Simulation summary

ordered NbMoS0.5Se3.5 (#156) / PBE+D3(BJ) (remark: doubtful) / density of states within about 0.4 eV of the Fermi level: 0.385 states/eV per atom
VW2NbS8 (#25), +1% uniaxial strain along [100] / PBE+D3(BJ) / density of states within about 0.4 eV of the Fermi level: 0.304 states/eV per atom / spin polarisation near the Fermi level: -15.32 % / energy relative to the unstrained cell: 0.954 meV/atom / uniaxial stress, positive in tension: 1.908 GPa